Calculated properties

compound & space group & functional & volume [Å³ per atom] \\
\hline
Ag$_{2}$CuAu$_{9}$ & Cmmm & r²SCAN & 17.0 \\
Zn$_{2}$Ag$_{2}$Ca & I4/mmm & GGA-PBEsol & 19.4 \\
potassium sulfhydrate & Cmcm & r²SCAN & 22.7 \\
RhPd5 & P4/mmm & PET-MAD-S 1.6 (machine-learned potential) & 14.7 \\